Calculated properties

* BiICl<sub>2</sub> in C2/m, no. 12: r2SCAN conduction-band effective mass 0.73 m_0
* Ga<sub>2</sub>BeBr<sub>4</sub> in P2<sub>1</sub>, no. 4: r2SCAN+rVV10 conduction-band effective mass 0.67 m_0
* CdHg<sub>2</sub>F<sub>6</sub> in I4/mmm, no. 139: r2SCAN+rVV10 conduction-band effective mass 0.36 m_0
* ZnPbF<sub>6</sub> in R-3, no. 148: r2SCAN+rVV10 conduction-band effective mass 0.65 m_0
* TlSbF<sub>8</sub> in P-1, no. 2: r2SCAN conduction-band effective mass 0.80 m_0
* HgPb<sub>2</sub>O<sub>2</sub>Cl<sub>2</sub> in C2/m, no. 12: r2SCAN conduction-band effective mass 0.52 m_0
* BiRbF<sub>6</sub> in R-3, no. 148: r2SCAN+rVV10 conduction-band effective mass 1.20 m_0
* SnInF<sub>3</sub> in R-3, no. 148: r2SCAN conduction-band effective mass 0.96 m_0
* In<sub>2</sub>ZnO<sub>2</sub>Cl<sub>4</sub> in C2/m, no. 12: r2SCAN conduction-band effective mass 0.43 m_0
* SnPbO<sub>3</sub> in R-3, no. 148: r2SCAN+rVV10 conduction-band effective mass 1.19 m_0
* ScTlF<sub>6</sub> in R-3, no. 148: r2SCAN+rVV10 conduction-band effective mass 0.91 m_0
* PbGeO3 in R-3: r2SCAN conduction-band effective mass 0.93 m_0